DFT results

## Sr3AlIn2 [P4/mmm]
DFT-HSE06 results
volume: 32.7 Å^3/atom

## AuCu5Ga2 intermetallic [I4/mmm]
DFT-r2SCAN results
volume: 13.1 Å^3/atom

## chalcopyrite zinc silicon phosphide, -1% biaxial strain in the (100) plane
PET-OMAD-S (machine-learned potential) results
volume: 18.5 Å^3/atom

## Hf5InPt4 intermetallic [C2/m]
MACE-MPA-0 (machine-learned potential) results
volume: 21.2 Å^3/atom

## Mg8Ir2MnCu [P422]
SevenNet-0 (machine-learned potential) results
remark: not the ground state
volume: 18.4 Å^3/atom

## Cd2GeSiBi4 [I-4], at 3 GPa
PET-OMat-S (machine-learned potential) results
volume: 33.3 Å^3/atom

## BaHfAs2O8 [C2/m]
DFT-HSE06 results
volume: 16.2 Å^3/atom

## BaLu2Se3 [P-3m1]
DFT-PBEsol results
volume: 24.9 Å^3/atom